First-principles data

With HISS+SOC, we obtain for the (112̄0) surface plane of Cd₂HgO₃ in R3̄m (3.4 Å slab) (remark: doubtful: it includes the strain energy of another functional's geometry) a surface energy of 0.47 J m⁻².
Calculations on the (112̄0) surface plane of Nb₄InC₂Bi in P6̄m2 (6.5 Å slab) with PBEsol yield a surface energy of 2.08 J m⁻².
With HSE06, we obtain for a neutral Cu vacancy (V_{Cu}) in SrLaCuSe₃ in P1̄ (supercell size: 36 atoms, reference: pure elements) (remark: doubtful: it includes the strain energy of another functional's geometry) an energy of formation of 1.41 eV.
Calculations on the (100) surface of In5Al in Cmmm (10.1 Å film) with r2SCAN yield a nearest-neighbor distance averaged over all atoms of 3.083 Å, a vertical distance between the film's topmost and bottommost nuclei of 7.645 Å and a minimum interatomic distance of 3.015 Å.
Calculations on a neutral I-on-Bi antisite in ErBi2O4I in P4/mmm (32-atom cell) with PBEsol yield a mean outward relaxation of the nearest neighbours around the defect of 0.099 Å and a maximum atomic displacement in the host lattice of 0.114 Å.
Calculations on the (110) surface plane of Sc₅Ru₄In in P4/mmm (9.1 Å slab) with PET-MAD-S 1.6 (machine-learned potential) yield a surface energy of 1.91 J m⁻².
With r2SCAN, we obtain for Mg2La2Sb2N in I4/mmm a length of lattice vector a of 4.579 Å, a lattice parameter c of 16.13 Å, a density ρ of 5.733 g/cm^3, a nearest-neighbor distance averaged over all atoms of 2.575 Å and a minimum interatomic distance of 2.290 Å.
With HSE06, we obtain for the (100) surface plane of Sc₅Bi₄Se in I4/mmm (8.3 Å slab) an electron work function of 3.74 eV.